Calculated properties

| crystal | symmetry | method | electron effective mass in the lightest direction [m₀] | electron effective mass in the heaviest direction [m₀] | splitting between the lowest and next conduction bands at the conduction band minimum [eV] | smallest vertical gap to the next band up among states near the conduction band edge [eV] | energy separation between the CBM and the opposite-spin conduction band edge [eV] | mh* along the lightest direction [m₀] |
|---|---|---|---|---|---|---|---|---|
| trigonal SrBi₂O₆ | No. 162 | DFT-r2SCAN | 0.40 | 0.55 | 2.27 | 2.16 | 0.00 | 2.82 |
| cubic CoAsS | No. 198 | DFT-r2SCAN | 2.92 | 2.92 | 0.05 | 0.00 | 0.00 | 0.57 |
| rhombohedral Cd₄ZnSe₅ | No. 160 | r²SCAN+rVV10 | 0.11 | 0.11 | 1.23 | 1.06 | 0.00 | 0.63 |
| monoclinic BaTe₃O₇ | No. 14 | DFT-r2SCAN | 1.33 | 9.23 | 0.20 | 0.00 | 0.00 | 11.66 |